- CoNiPt2 (space group P4/mmm): r2SCAN meta-GGA shear modulus 104 GPa, Young's modulus 271 GPa
- Cu2ZrSn (space group P63/mmc): DFT (PBEsol) shear modulus 53 GPa, Young's modulus 141 GPa
- Sc2SCl2 (space group R-3m): r2SCAN meta-GGA shear modulus 11 GPa, Young's modulus 29 GPa
- Ti2C (space group Fd-3m): r2SCAN meta-GGA shear modulus 81 GPa, Young's modulus 206 GPa
- BaEuF5 (space group C2/c): r2SCAN meta-GGA shear modulus 29 GPa, Young's modulus 76 GPa
- Ca2Zn5Ge3 (space group Ibam): r2SCAN+rVV10 shear modulus 46 GPa, Young's modulus 114 GPa
- VRe2O9 (space group Cmc21): r2SCAN+rVV10 shear modulus 25 GPa, Young's modulus 61 GPa
- Ba2SrV2O8 (space group R3m): r2SCAN meta-GGA shear modulus 32 GPa, Young's modulus 84 GPa
- Li6Ag2Sn (space group R-3m): r2SCAN+rVV10 shear modulus 19 GPa, Young's modulus 49 GPa
- Sc2Ir2O7 (space group Fd-3m): r2SCAN meta-GGA shear modulus 98 GPa, Young's modulus 258 GPa
- Cd2Si2AsP3 (space group C2): r2SCAN meta-GGA shear modulus 40 GPa, Young's modulus 104 GPa
- HfNb8B12 (space group Immm): r2SCAN meta-GGA shear modulus 219 GPa, Young's modulus 521 GPa
- Mg2Cd3TeS4 (space group I-4m2): r2SCAN meta-GGA shear modulus 17 GPa, Young's modulus 46 GPa
- K2PdBr4 (space group P4/mmm): r2SCAN+rVV10 shear modulus 9 GPa, Young's modulus 22 GPa
- Pt2Bi3Te (space group P-3m1): r2SCAN+D4 shear modulus 21 GPa, Young's modulus 55 GPa
- La4In2O (space group I4/mmm): r2SCAN+rVV10 shear modulus 26 GPa, Young's modulus 67 GPa